PET-OMat-S (machine-learned potential) predicts that the Zr-Ta-Co compound Zr2TaCo3 [Cm] (remark: without LO-TO splitting) has a maximum zone-center phonon frequency (no LO-TO splitting) of 285 cm^-1.
When InTe (I4/mcm) is measured, the formation enthalpy is -17.2 kcal/mol (298 K). LDA predicts that the indium telluride InTe [R3m] has a formation energy from the elements of -0.3 eV atom⁻¹.
SevenNet-l3i5 (machine-learned potential) gives the hafnium zirconium oxide HfZrO4 [I4_1/a] (+4.5% biaxial strain in the (001) plane, other dimensions held) an E_strain of 74.81 meV/atom and a mean in-plane stress (negative in compression) of 20.03 GPa.
LDA predicts that Sn4Ge3Si5 [Cm] (+1% biaxial strain in the (010) plane) has a maximum first-shell bond length around silicon of 2.635 Å and an out-of-plane strain ε⊥ for the (010) orientation of -0.519 %.
PBE predicts that theta-Al2O3 has a minimum first-shell coordination distance d_min of Al of 1.770 Å and a maximum first-shell bond length around aluminum of 2.020 Å.
PBE+D4 gives the cadmium mercury zinc telluride CdHgZn3Te5 [Cm] (+1% uniaxial strain along [001]) a me* of 0.05 m_0.
r2SCAN predicts that a sheet of GeSb2Te4 (remark: doubtful) has a valence band maximum below the vacuum level of 4.7 eV.
LDA (VWN) gives Cs2TeI6 [Fm-3m] (+1.2% shear strain between [110] and [001]) a computed minimum direct band gap of 1.441 eV.